Computed values

Crystal  Space group  Theory  Bandgap difference (lowest direct − fundamental, DD-r2SCANH) [eV]
Ba4Au7SbF32  P1  DD-r2SCANH with spin-orbit coupling  0.01
MgMo3S4  P-1  DD-r2SCANH with spin-orbit coupling  0.13
SiC6P2H18Cl4  P21/c  DD-r2SCANH  0.00
CuBe2GaS4  I-42m  DD-r2SCANH with spin-orbit coupling  0.23